{"compound": "orthorhombic Mg2SnS3 (010) surface", "space_group": "Immm, No. 71", "system": "film 11.0 angstroms in thickness", "method": "optB86b-vdW", "VBM depth below vacuum [eV]": 4.60}
{"compound": "Au3Ag2", "system": "(001) film, ~7 Å thick ({110} of the parent cubic lattice), outermost Ag replaced by Cd", "method": "AM05", "calculated bandgap energy [eV]": 0.00}
{"compound": "rhombohedral In3AlO6", "space_group": "R3, No. 146", "system": "neutral indium antisite on the aluminum site, 40 atoms per supercell", "method": "HSE06@PBE", "calculated width of the largest electronic gap close to EF [eV]": 3.449, "calculated HOMO-LUMO gap [eV]": 3.449}
{"compound": "monoclinic PdNb2S6", "space_group": "C2/m, No. 12", "system": "sheet, 2-layer stack", "method": "rev-vdW-DF2", "mean density of states in a window of roughly ±0.2 eV centred on EF [states/eV per atom]": 0.173}
{"compound": "trigonal TiTa2 (0001) surface", "space_group": "P-3m1, No. 164", "system": "film 8.5 angstroms in thickness", "method": "DFT-PBEsol", "calculated bandgap energy [eV]": 0.00}
{"compound": "cubic LaIn3", "space_group": "Pm-3m, No. 221", "system": "neutral vacancy on the indium sublattice, 32-atom supercell, La-rich conditions", "method": "DFT-PBE", "E_form [eV]": 0.78}
{"compound": "platinum monosilicide", "system": "(010) film, ~7 Å thick, outermost Pt replaced by Co", "method": "DFT-PBEsol", "mean density of states in a window of roughly ±0.2 eV centred on EF [states/eV per atom]": 0.621, "near-EF spin polarization [%]": -14.31, "largest atomic spin magnetic moment [Bohr magnetons]": 0.140}
{"compound": "tetragonal GeSiO4 (001) surface", "space_group": "P-421m, No. 113", "system": "film 16.7 angstroms in thickness", "method": "DFT-HSE06", "VBM depth below vacuum [eV]": 7.68}
{"compound": "cristobalite-type BAsO4", "space_group": "I-4", "system": "(100) surface, 6.9 Å film", "method": "PBE+D3", "remark": "doubtful: it includes the strain energy of another functional's geometry", "surface energy per unit area [J m-2]": 1.68}
{"compound": "MgCdZnO3", "space_group": "P3m1", "method": "HSE06@PBE", "calculated lowest direct bandgap [eV]": 2.525}
{"compound": "In3Ga2As5", "space_group": "I-4m2", "system": "(100) surface, 6.4 Å film", "method": "LAK", "electron affinity [eV]": 4.40}
{"compound": "rutile manganous fluoride", "space_group": "P42/mnm, No. 136", "method": "DFT-PBEsol", "remark": "not the ground state", "total magnetic moment per atom [Bohr magnetons per atom]": 1.67}
{"compound": "cubic Laves phase NbCr2", "system": "neutral vacancy on the niobium sublattice, 24 atoms per supercell", "method": "DFT-r2SCAN", "remark": "doubtful", "mean density of states in a window of roughly ±0.4 eV centred on EF [states/eV per atom]": 0.807}
{"compound": "trigonal HfZrTiN3", "space_group": "P3m1, No. 156", "system": "oxygen incorporated on the nitrogen sublattice (next to 3 Hf and 3 Zr), 1 of 12 replaced", "method": "SCAN", "mean density of states in a window of roughly ±0.4 eV centred on EF [states/eV per atom]": 0.352}
{"compound": "anhydrite (anhydrous calcium sulfate)", "space_group": "Cmcm, No. 63", "system": "(001) surface, film 14.0 angstroms in thickness", "method": "DFT-PBEsol", "VBM depth below vacuum [eV]": 7.18}
{"compound": "MoGe", "space_group": "P213", "method": "MACE-MPA-0 (machine-learned potential)", "V/N [Å³ per atom]": 15.7}